Simulation summary

gaseous CoO, name: cobalt monoxide by PBE0-D3(BJ)//ωB97X-D3(BJ) (remark: not checked against measurements) -> vertical ionization energy 8.59 eV, adiabatic ionization energy 8.59 eV, vertical electron affinity 1.53 eV
gaseous GaCl2(NSi2H6), name: dichloro(disilylamido)gallium by CCSD(T)//ωB97X-D3(BJ) -> vertical ionization energy 10.20 eV
gaseous SiH2(NCMe), name: (acetonitrile)dihydridosilicon by ωB97M-V//ωB97X-D3(BJ) (remark: not checked against measurements) -> vertical ionization energy 7.30 eV, adiabatic ionization energy 6.76 eV, adiabatic electron affinity (the anion is in loosely held pieces) 0.60 eV, anion vertical detachment energy (the anion is in loosely held pieces) 1.45 eV
gaseous MoOCl(NH2), name: amidochlorooxomolybdenum by CCSD(T)//ωB97X-D3(BJ) (remark: not checked against measurements; a ground state's spin is unsure) -> vertical ionization energy 8.31 eV, adiabatic ionization energy 7.98 eV, vertical electron affinity 1.32 eV, adiabatic electron affinity 1.61 eV